Calculated properties

r2SCAN run on CTa (space group P6_3/mmc) finished: density of states within about 0.4 eV of the Fermi energy = 0.354 states/eV per atom
rev-vdW-DF2 run on Mg4YPt5 (space group P4/mmm) finished: calculated energy gap = 0.00 eV
HSE06 run on GaMnNiRh (space group F-43m), (110) slab, 8.3 Å film finished: magnetic moment = 1.31 μ_B/atom
HSE06 run on CoSiZr2 (space group Pmc2_1), (010) slab, 10.6 Å film finished: density of states within about 0.2 eV of the Fermi energy = 0.689 states/eV per atom
PBEsol run on BaMg2Ge2 (space group I4/mmm), (100) surface, 4.6 Å film finished: density of states within about 0.2 eV of the Fermi energy = 0.315 states/eV per atom
HISS run on CaF5Mn (space group C2/c), Zn_Mn center, 1 in 4 (remark: not the ground state; doubtful) finished: calculated maximum gap around the Fermi energy = 2.718 eV
MACE-MPA-0 (machine-learned potential) run on Al2O7V2 (space group C2/c) finished: incompressibility = 111 GPa
r2SCAN run on Y4ZnSe3 (space group Pm-3m), Hg substituting for Zn, 1 in 4 finished: lattice constant a = 5.808 Å, mean dopant-site bond length (CN = 6) = 2.992 Å, change in cell volume per atom = 0.830 %
HSE06 run on Al6AsP2Sb3 (space group P3m1), Se_Sb center (site 1 of 3), 1 in 12 finished: calculated maximum gap around the Fermi energy = 0.783 eV, calculated gap between the highest occupied and lowest unoccupied levels = 0.000 eV
r2SCAN run on AsLa2O2SbZn2 (space group P4mm), In_Zn center, 1 in 8 finished: lattice constant a = 4.212 Å, unit-cell parameter c = 9.280 Å, mean dopant-site bond length (CN = 8) = 2.913 Å, change in cell volume per atom = 1.682 %
WC run on chalcopyrite BCuSe2, W_Cu center, 1 in 8 finished: total spin moment per cell = 0.999 Bohr magnetons, maximum atom-resolved spin moment = 0.435 Bohr magnetons
PBEsol run on Zr3GeO (space group Cmcm), (100) surface, 5.3 Å film finished: surface energy σ = 1.96 J m-2
rVV10 run on TiPt2S5Se (space group P3m1) finished: density of states within about 0.4 eV of the Fermi energy = 0.206 states/eV per atom
r2SCAN run on InSn3 (space group P-6m2), (11-20) slab, 6.6 Å film (remark: doubtful: the k-mesh, or the interpolation on it, may be too coarse) finished: density of states within about 0.2 eV of the Fermi energy = 0.351 states/eV per atom
PBEsol run on Co2CrFe (space group C2/m) finished: formation energy per atom = -0.01 eV atom⁻¹
mBJ run on AlIn2P2Sb (space group Cm), Sn_Sb center, 1 in 5 (remark: doubtful) finished: total spin moment per cell = 0.500 Bohr magnetons, maximum atom-resolved spin moment = 0.166 Bohr magnetons